First-principles data

Q: What does MS-PBEl give for Ag2ZnSnS3Te (Cm) (Cm order with 67% unlike pairs) (remark: doubtful: it includes the strain energy of another functional's geometry)?
A: The ΔE relative to the Cm ordered structure (100% unlike pairs) is 21.09 meV/atom.

Task: estimate the DFT-r2SCAN result for BrCsI (Cm) (Cm-type order, 25% pairs of dissimilar atoms).
Answer: ΔE relative to the Cm ordered structure (100% unlike pairs) 14.90 meV/atom